Simulation summary

Calculations on Sb substituting for W (site 2 of 2) in NbW2MoSe8 (space group P3m1) (1 in 8) with GFN1-xTB (tight binding) (remark: doubtful: it relaxed to a cell whose proportions differ from the given one's by over 8%) yield a density of states N(E) averaged over approximately EF ± 0.4 eV of 0.382 states/eV per atom. With TPSS, we obtain for HfZrTiN3 (space group P3m1) a density of states N(E) averaged over approximately EF ± 0.4 eV of 0.349 states/eV per atom. With r2SCAN+rVV10, we obtain for a 2D form of W2HfMoS4Se4 (space group Pm) (2 layers) a density of states N(E) averaged over approximately EF ± 0.2 eV of 0.360 states/eV per atom. With Vashishta (force field), we obtain for the alpha-cristobalite silicon dioxide(001) surface (10.7 Å film) a γ_surf of 0.32 J m⁻². Experimentally, SiO2 (phase not stated) has a mean surface energy of 0.2577 J/m² (powder, filler surface in air, sum of dispersion and polar components, gravimetric wetting measurement). Calculations on TiSnS3Se (space group Ima2) with DFT (PBEsol) yield a density of states N(E) averaged over approximately EF ± 0.4 eV of 0.236 states/eV per atom. Calculations on a slab cut parallel to the (001) plane of CoO (cobalt monoxide) (about 12 Å thick, with Mn for the outermost Co) with rVV10+U yield a density of states N(E) averaged over approximately EF ± 0.2 eV of 0.577 states/eV per atom, a spin polarization ratio near the Fermi energy of -81.25 % and a maximum site-projected spin moment of 4.506 μ_B. With DFT (PBE), we obtain for the Pb5S4Se(11-20) surface (space group R-3m) (8.4 Å film) a calculated direct band gap of 1.326 eV. Calculations on Cs2Ge2ICl2Br3 (space group P1) with revTPSS (remark: doubtful: it includes the strain energy of another functional's geometry) yield a heat of formation of -1.20 eV atom⁻¹. Calculations on HfZr3O8 (space group P1) with DFT (PBEsol) yield an average distance d_avg from Zr to the 7 nearest atoms of 2.156 angstrom. Calculations on PrCuAl3 (space group I4mm) with DFT (PBEsol) yield a calculated band gap of 0.00 eV. Calculations on a 2D form of HfTiS2Se2 (space group Pm) (1 layer) with PET-OMAD-S (machine-learned potential) (remark: doubtful: it includes the strain energy of another functional's geometry) yield a heat of formation of -1.33 eV atom⁻¹. Calculations on As incorporated on the N sublattice (next to 6 Hf) in Hf2Ti2AlN3 (space group P6_3/mmc) (16.7% As) with DFT (PBE) yield a density of states N(E) averaged over approximately EF ± 0.4 eV of 0.390 states/eV per atom. Calculations on Mn3VIn2B4 (space group Cm) with SevenNet-0 (machine-learned potential) yield an atomic volume of 10.8 A^3/atom. With HSE06 hybrid DFT, we obtain for P incorporated on the Se sublattice (site 1 of 2) in KNaLi2Se2 (space group P4mm) (under +1% of biaxial strain in the (001) plane, 12.5% P) a calculated widest band gap in the vicinity of the Fermi level of 1.895 eV, a calculated E_LUMO − E_HOMO of 0.000 eV, a net magnetic moment of the simulation cell (spin only) of 1 μ_B and a maximum site-projected spin moment of 0.327 μ_B. With DFT (PBEsol), we obtain for C incorporated on the N sublattice (next to 3 Al) in Al3V3N8 (space group R3) (12.5% C) a unit cell dimension a of 9.915 angstrom, a c lattice constant of 5.763 angstrom, an average nearest-neighbor distance at the 3-coordinate dopant site of 1.907 angstrom and a change in average atomic volume of 2.426 %. Calculations on the SrSnP(100) surface (space group P4/nmm) (4.3 Å film) with SevenNet-l3i5 (machine-learned potential) yield a γ_surf of 0.54 J m⁻². Calculations on the fcc tin(111) surface (8.2 Å film) with r2SCAN meta-GGA yield a γ_surf of 0.28 J m⁻². Measurements on Sn (I41/amd) find a mean surface energy of 0.673 J/m² (at melting point, in vacuum, zero creep). With r2SCAN+D3(BJ), we obtain for As incorporated on the S sublattice (site 2 of 4) in NbMoS4 (space group P-3m1) (4.17% As) a density of states N(E) averaged over approximately EF ± 0.4 eV of 0.372 states/eV per atom. With DFT (PBE), we obtain for the (11-20) surface of WSiC2 (space group P63mc) (7.8 Å film) a WF of 4.63 eV. With PBE0, we obtain for NaLiTaVO6 (space group R3) a calculated band gap of 4.31 eV. Calculations on Hf incorporated on the Bi sublattice in tetragonal scheelite BVO (1 in 4) with DFT (PBEsol) yield a net magnetic moment of the simulation cell (spin only) of 1 μ_B and a maximum site-projected spin moment of 0.291 μ_B. Calculations on the SnSi2Ge3(010) surface (space group Imm2) (18.2 Å film, hydrogen-capped) with DFT (PBEsol) yield an electron affinity of 3.71 eV. Calculations on a neutral native P interstitial in CuAu-ordered Ga2PAs (32-atom cell) with DFT (PBEsol) yield a max. displacement of host atoms of 1.093 angstrom. Calculations on Ga2AlAs2Sb (space group Pmn2_1) with DFT (PBEsol) yield a unit cell dimension a of 4.121 angstrom, a b-axis lattice constant of 12.36 angstrom and a c lattice constant of 5.806 angstrom. With DFT (PBEsol), we obtain for the In4GaPAs4(11-20) surface (space group R3m) (6.3 Å film) a γ_surf of 0.60 J m⁻². With DFT (PBEsol), we obtain for Ag incorporated on the Fe sublattice in FeSb3 (iron triantimonide) (space group Im-3) (1 in 8) (remark: doubtful) a density of states N(E) averaged over approximately EF ± 0.4 eV of 0.597 states/eV per atom, a spin polarization ratio near the Fermi energy of -48.13 % and a net magnetic moment of the simulation cell (spin only) of 4.399 μ_B. With vdW-DF-cx, we obtain for a 2D form of α-stannous oxide (1 layer) (remark: doubtful: it includes the strain energy of another functional's geometry) a heat of formation of -1.35 eV atom⁻¹. With DFT (PBE), we obtain for the CrB-type calcium monosilicide(001) surface (7.7 Å film) a γ_surf of 0.87 J m⁻². Calculations on Hg incorporated on the In sublattice in InGa2AlO6 (space group R3) (1 in 4) with DFT (PBE) yield a unit cell dimension a of 5.137 angstrom, a c lattice constant of 13.80 angstrom, an average nearest-neighbor distance at the 6-coordinate dopant site of 2.318 angstrom and a change in average atomic volume of 0.809 %. With DFT-LDA, we obtain for the CuAl2-type chromium diantimonide(101) surface (6.5 Å film) a net magnetic moment μ of 0.81 μ_B/atom. With DFT (PBE), we obtain for a neutral Ni vacancy defect (site 2 of 2) in Ni3Fe (space group I4/mmm) (32-atom cell) (remark: doubtful) a density of states N(E) averaged over approximately EF ± 0.4 eV of 1.027 states/eV per atom, a spin polarization ratio near the Fermi energy of -55.33 %, a net magnetic moment of the simulation cell (spin only) of 35.91 μ_B and a maximum site-projected spin moment of 2.871 μ_B. Calculations on Cd incorporated on the Ga sublattice (site 2 of 2) in Sc2InGa2N5 (space group R3m) (1 in 8) with SevenNet-l3i5+D3(BJ) (machine-learned potential) yield a ΔE_sub of 1.84 eV.